Computed values

Task: estimate the r2SCAN result for Bi on N's site at the inversion domain boundary of the type IDB* on (10-10) in GaN [P63mc] (charge 0) (remark: not checked against measurements).
Answer: ΔE_seg (site adjacent to the fault plane, nearest position, negative = segregation favored) 0.135 eV and segregation energy at the lowest-energy site near the fault (negative = bound) -0.052 eV